Computed values

When tetragonal GeO2(100) deposited on tetragonal AuI(001) is calculated with r2SCAN+rVV10, the interfacial work of separation is 0.247 J/m^2, the shortest interatomic distance across the interface is 3.28 Å and the interface dipole is 0.534 eV.

When tetragonal ZrO2(001) deposited on spinel MgSc2S4(110) is calculated with r2SCAN+rVV10, the interfacial work of separation is 1.22 J/m^2, the shortest interatomic distance across the interface is 1.99 Å and the interface dipole is -0.402 eV.

We ran r2SCAN+rVV10 on trigonal SnS2(0001) deposited on monoclinic Te2O5(001), coincidence cell 2 and found that its interfacial work of separation is 0.188 J/m^2, its shortest interatomic distance across the interface is 2.84 Å and its interface dipole is 0.00447 eV.

When trigonal CaO2H2(0001) deposited on rhombohedral Ca2Pt3O8(0001) is calculated with r2SCAN+rVV10, the interfacial work of separation is 0.929 J/m^2, the shortest interatomic distance across the interface is 1.93 Å and the interface dipole is -0.832 eV.

We ran r2SCAN+rVV10 on P42/mnm MgH2(101) on C2/c CaAl4O7(100) and found that its interfacial work of separation is 1.14 J/m^2, its shortest interatomic distance across the interface is 1.65 Å and its interface dipole is 0.774 eV.

We ran r2SCAN+rVV10 on bcc W(110) deposited on cubic BAs(111)A, coincidence cell 4 (remark: this method failed a lab check: work of separation) and found that its interfacial work of separation is 3.55 J/m^2.

When trigonal MgCl2(0001) deposited on tetragonal GeO2(110) is calculated with r2SCAN+rVV10, the interfacial work of separation is 0.233 J/m^2, the shortest interatomic distance across the interface is 3.05 Å and the interface dipole is -0.00231 eV.

When orthorhombic NdGaO3(110) deposited on monoclinic Te2O5(001) is calculated with r2SCAN+rVV10, the interfacial work of separation is 1.85 J/m^2, the shortest interatomic distance across the interface is 1.94 Å and the interface dipole is -0.319 eV.

We ran r2SCAN+rVV10 on Fm-3m Al(111) on P2/c MgWO4(010) (remark: this method failed a lab check: work of separation) and found that its interfacial work of separation is 0.539 J/m^2.

We ran r2SCAN+rVV10 on tetragonal LaOF(101) deposited on zircon-type YVO4(100) and found that its interfacial work of separation is 0.976 J/m^2, its shortest interatomic distance across the interface is 2.09 Å and its interface dipole is -0.950 eV.

When Fm-3m PrH2(111) on Fm-3m CaS(100) is calculated with r2SCAN+rVV10 (remark: this method failed a lab check: work of separation), the interfacial work of separation is 0.563 J/m^2.

We ran r2SCAN+rVV10 on Pbcn Mo2C(010) on P21/c La2Si2O7(001) (remark: this method failed a lab check: work of separation) and found that its interfacial work of separation is 1.58 J/m^2.

When tetragonal MgF2(101) deposited on tetragonal KAgO(110) is calculated with r2SCAN+rVV10, the interfacial work of separation is 0.622 J/m^2, the shortest interatomic distance across the interface is 2.19 Å and the interface dipole is 2.61 eV.

When fcc Cu(111) deposited on pyrite-type PdAs2(111) is calculated with r2SCAN+rVV10, the interfacial work of separation is 2.36 J/m^2, the shortest interatomic distance across the interface is 2.40 Å and the contact potential difference Φ(film) − Φ(substrate) is 0.499 eV.

We ran r2SCAN+rVV10 on cubic YH2(110) deposited on hexagonal GaN(11-20), coincidence cell 3 (remark: this method failed a lab check: work of separation) and found that its interfacial work of separation is 1.53 J/m^2.

When trigonal Sc2C(0001) deposited on hexagonal Zr(0001) is calculated with r2SCAN+rVV10, the interfacial work of separation is 3.21 J/m^2, the shortest interatomic distance across the interface is 3.41 Å and the contact potential difference Φ(film) − Φ(substrate) is -0.0147 eV.